With r²SCAN+rVV10 with PBEsol's Born charges and ε∞, we obtain for anatase TiO2 with 1 Ba for Ti and 2 interstitial H in 16 formula units (lowest arrangement found, stress-free, space group C2, the ideal anatase cell's axes a ≤ b, single domain at 0 K and fixed strain) (remark: this method missed its lab check) a differential permittivity along b averaged over fields from −1 to +1 MV/cm of 41.7, a P_ind along b (E = 1 MV/cm, stiffer sense) of 3.60 μC/cm2, a stored energy density U under an electric field of 1 MV/cm in the less polarizable sense along b of 1.80 J/cm³, an induced polarization ΔP at E = 1 MV/cm in the more polarizable sense of b of 3.61 μC/cm2 and a stored energy density U under an electric field of 1 MV/cm in the more polarizable sense along b of 1.80 J/cm³.